Simulation summary

Within r2SCAN, MgPt5P (P4/mmm, #123) is found to have a bulk modulus B0 of 218 GPa.

Within r2SCAN+rVV10, vacancy-ordered double perovskite Rb2ZrCl6 is found to have a bulk modulus B0 of 18 GPa.

Sc2TiPt3 (Immm, #71) was studied in PBEsol, where its bulk modulus B0 equals 158 GPa.

Within PBEsol, ScPdGa (Pnma, #62) is found to have a bulk modulus B0 of 115 GPa.

Cu23MgO24 (P-1, #2) was studied in r2SCAN+U, where its bulk modulus B0 equals 107 GPa.

Within r2SCAN+rVV10, halite (NaCl) is found to have a bulk modulus B0 of 29 GPa. Measurements on it find a bulk modulus of 24 GPa (rock salt).

Within r2SCAN+D4, Ta7S12 (C2/m) is found to have a bulk modulus B0 of 66 GPa.

Fe3ZnB2 (C2/m, #12) was studied in r2SCAN, where its bulk modulus B0 equals 186 GPa.

PbSn7 (P-43m, #215) was studied in r2SCAN, where its bulk modulus B0 equals 40 GPa.

Al3Si (Pm-3m) was studied in r2SCAN, where its bulk modulus B0 equals 89 GPa.

Within r2SCAN, TlThN (P4/nmm, #129) is found to have a bulk modulus B0 of 61 GPa.

pyrochlore Bi2Sn2O7 (Fd-3m, #227) was studied in r2SCAN, where its bulk modulus B0 equals 176 GPa.